| Compound | Method | Barrier height from the adsorbed reactant to the transition state [eV] | Transition-state energy relative to the gas-phase reactant [eV] |
|---|---|---|---|
| dissociation of adsorbed CH2NH into adsorbed CHNH and H on W(110) | RPBE//rev-vdW-DF2 | 0.32 | -1.63 |